DFT results

Q: What does a learned potential, on a structure that the potential relaxed and DFT didn't give for hexagonal intermetallic Ni₉In₇Ga₂ (P6/mmm)?
A: The equilibrium volume V0 from ML force field relaxation only (no DFT relaxation) is 16.36 Å³ per atom, the ΔEf with both energy and relaxation from an ML potential instead of DFT is -0.262 eV per atom and the ΔE_MLIP vs. competing phases (MLIP-relaxed, not DFT-relaxed) is 42 meV per atom.

Task: estimate the DFT (r2SCAN) result for InSiAsO6 (P2/m) (temperature: 300).
Answer: r2SCAN BTE lattice thermal conductivity along c at 300 K 17.47 W/m·K